Within HSE06, orthorhombic TiZrHf2O8 [Pmm2] (under 10 GPa) is found to have a calculated minimum direct band gap of 3.898 eV.
Within PET-OMAD-S+D3(BJ) (machine-learned potential), trigonal ordered In0.5Ga0.5S [P-3m1] (constrained to the InGaSe2 lattice) (remark: without LO-TO splitting) is found to have a highest Γ-point phonon frequency of 300 1/cm.